Simulation summary

compound, system, method, remark, quadrupole coupling C_Q of ¹⁷O [MHz]
a-InGaZnO₄ cooled at a rate of 270 × 10¹² K/s, "O atom (bonded to 1 In and 2 Ga at 1.84 to 2.18 Å), defect-free, quenched sample 4", LAK on r2SCAN geometries, such values missed their lab check; a learned potential made the glass, 5.46